DFT results

[HSE06+D3(BJ)] LaHBrI (space group P-3m1): V/N = 26.0 Å³ per atom
[SG4] Zr3Ti2VPd2 (space group C2): V/N = 17.4 Å³ per atom
[PET-OMAD-S (machine-learned potential)] Pt2Ga5 (space group R-3m): V/N = 17.7 Å³ per atom
[WC] PbBi2O6 (space group P-31m): V/N = 16.3 Å³ per atom
[MACE-MPA-0 (machine-learned potential)] ordered In0.5Al0.5P (space group P-4m2), +1% uniaxial strain along [001]: V/N = 23.6 Å³ per atom
[HSE06+D3(BJ)] NbMoWReSe8 (space group Pmm2): V/N = 18.8 Å³ per atom
[HSE] NiPd5Si3 (space group I-4m2), -1% uniaxial strain along [100]: V/N = 14.7 Å³ per atom
[GGA-PBEsol] CoRhAs2 (space group P21/m): V/N = 14.1 Å³ per atom
[PET-OMAD-S (machine-learned potential)] ordered VSi0.5Ge0.5 (space group Pmmm): V/N = 13.3 Å³ per atom
[HSE] Sr3C (space group Cmme), at 2 GPa: V/N = 33.2 Å³ per atom
[HSE06+D3(BJ)] SnTaSTe3 (space group P3m1): V/N = 25.4 Å³ per atom
[PET-OMat-S (machine-learned potential)] antifluorite Mg2Ge (space group Fm-3m): V/N = 22.0 Å³ per atom